Calculated properties

We ran HSE06 on r2SCAN geometries on an O atom (neighbours Ga at 1.80 Å (which has 3 O), Zn at 1.95 Å (4 O), In at 2.19 Å (6 O); 1.92 Å from the defect) at an O vacancy holding one H (charge 0; as H on metal; the missing O was bonded to 2 In, 1 Ga and 1 Zn; nearest metals Zn at 2.0 Å, In at 2.3 Å, In at 2.3 Å, Ga at 2.3 Å and Ga at 3.3 Å) in In-Ga-Zn oxide (amorphous, 4:1:1 metal atomic ratio) (remark: not checked against measurements; a learned potential made the glass; it may ionize in a larger cell; this form is never the stable one in HSE06) and found that its ¹⁷O isotropic hyperfine coupling constant is -49.3 MHz, its principal ¹⁷O HFCC (smallest in magnitude) is -37.6 MHz, its principal value of A(¹⁷O) with the second-largest magnitude is -38.1 MHz and its largest-magnitude principal value of the ¹⁷O hyperfine tensor is -72.2 MHz.
We ran r²SCAN on an O atom (neighbours Ga at 1.83 Å (which has 4 O), Zn at 2.04 Å (4 O), Zn at 2.11 Å (4 O), In at 2.33 Å (6 O); 2.58 Å from the defect) at interstitial H (charge 0; as H on metal; nearest metals Zn at 1.7 Å, Zn at 2.7 Å, Zn at 2.8 Å, Ga at 2.9 Å and Zn at 3.0 Å) in amorphous-phase InGaZnO4 (remark: a learned potential made the glass; this form is never the stable one in HSE06) and found that its ¹⁷O isotropic hyperfine coupling constant is -23.8 MHz, its principal ¹⁷O HFCC (smallest in magnitude) is -12.5 MHz, its principal value of A(¹⁷O) with the second-largest magnitude is -12.7 MHz and its largest-magnitude principal value of the ¹⁷O hyperfine tensor is -46.1 MHz.